SnO2(101) [P4_2/mnm] covered by Li3PO4(110) [Pnma] was studied in r²SCAN+rVV10 with HSE06 band edges, where its VBO (film relative to the substrate) equals -0.0965 eV and its CBO (film relative to the substrate) equals 5.01 eV. Within r²SCAN+rVV10 with HSE06 band edges, GaAs(111)B [F-43m] covered by CaCd2Sb2(0001) [P-3m1] is found to have a VBO (film relative to the substrate) of 0.146 eV and a CBO (film relative to the substrate) of -0.581 eV. AgGaS2(110) [I-42d] covered by NaF(100) [Fm-3m] was studied in r²SCAN+rVV10 with HSE06 band edges, where its VBO (film relative to the substrate) equals -3.48 eV and its CBO (film relative to the substrate) equals 3.09 eV. Within r²SCAN+rVV10 with HSE06 band edges, LaCuOS(001) [P4/nmm] covered by PbSe(100) [Fm-3m] is found to have a VBO (film relative to the substrate) of 0.169 eV and a CBO (film relative to the substrate) of -2.38 eV. Within r²SCAN+rVV10 with HSE06 band edges, Cu2O(111) [Pn-3m] covered by Ag2SO4(001) [Fddd] is found to have a VBO (film relative to the substrate) of -1.62 eV and a CBO (film relative to the substrate) of -0.410 eV. Within r²SCAN+rVV10 with HSE06 band edges, CaBr2(100) [Pnnm] covered by SrGeO3(10-1) [C2/c] is found to have a VBO (film relative to the substrate) of -1.17 eV and a CBO (film relative to the substrate) of -1.78 eV. MgO(100) [Fm-3m] covered by CuFeO2(01-12) [R-3m] was studied in r²SCAN+rVV10 with HSE06 band edges, where its VBO (film relative to the substrate) equals 1.84 eV and its CBO (film relative to the substrate) equals -3.13 eV. Within r²SCAN+rVV10 with HSE06 band edges, GdScO3(110) [Pnma] covered by K3P(10-10) [P6_3/mmc], lattice match 2 (remark: 4f levels left out) is found to have a VBO (film relative to the substrate) of 2.03 eV and a CBO (film relative to the substrate) of -3.38 eV. Within r²SCAN+rVV10 with HSE06 band edges, ZnO(0001)A [P6_3mc] covered by La2O3(0001) [P-3m1] is found to have a VBO (film relative to the substrate) of -0.153 eV and a CBO (film relative to the substrate) of 2.60 eV. Within r²SCAN+rVV10 with HSE06 band edges, BaO2(001) [I4/mmm] covered by Ba3V2O8(01-12) [R-3m] is found to have a VBO (film relative to the substrate) of -1.60 eV and a CBO (film relative to the substrate) of -0.113 eV. Within r²SCAN+rVV10 with HSE06 band edges, CsPbCl3(100) [Pm-3m] covered by TlSbTe2(10-14) [R-3m], lattice match 2 is found to have a VBO (film relative to the substrate) of 0.898 eV and a CBO (film relative to the substrate) of -0.543 eV. Within r²SCAN+rVV10 with HSE06 band edges, Pnma Sr3SiO(010) on P-1 HfZrO4(001) [baddeleyite (001)] is found to have a VBO (film relative to the substrate) of 5.01 eV and a CBO (film relative to the substrate) of 0.324 eV.